Compound & Symmetry & Case & Theory & Result \\
\hline
LaO (lanthanum monoxide) & No. 225 & on the lattice of SmO & RPBE & density of states within about 0.2 eV of the Fermi level 0.379 states/eV per atom; mean Fermi velocity 9.085 10⁵ m/s \\
MnFe2Co4Ni5 & Pmm2 & - & MACE-MPA-0 (machine-learned potential) & formation energy -0.05 eV/atom \\